ZnLa₂Mg [Fm3̄m, #225] by DFT (PBEsol) => single-crystal elastic constant C44 39.04 GPa, Drude plasma energy ħω_p averaged over directions 3.870 eV, orientationally averaged ρλ figure of merit 14.43 10⁻¹⁶ Ω m², isotropic Poisson ratio (VRH) 0.272, polycrystalline longitudinal sound velocity 3.638 km s⁻¹, S-wave velocity of the polycrystalline material 2.036 km s⁻¹